Simulation summary

formula & symmetry & functional & remark & enthalpy of mixing ΔH$_{mix}$ from the Cmme end members AuBiOS and AuBiOSe [meV per atom] \\
\hline
Au4Bi4O4Se3S & Imm2 & BLYP & doubtful: it includes the strain energy of another functional's geometry & 1.816 \\